Calculated properties

When Sr2Fe2O5 (space group Pbam, No. 55) is calculated with DFT-r2SCAN, the E_form is -2.40 eV atom⁻¹. Experiment gives Sr2Fe2O5 (Ima2) a formation enthalpy of -2.455 eV/atom (298 K).